CaRh2P2 [I4/mmm, No. 139], element: Rh
functional: r2SCAN
average Rh 3d5/2 screening shift: 0.16 eV

Mg2RhP [P63/mmc, No. 194], element: Rh
functional: r2SCAN
average Rh 3d5/2 screening shift: 0.42 eV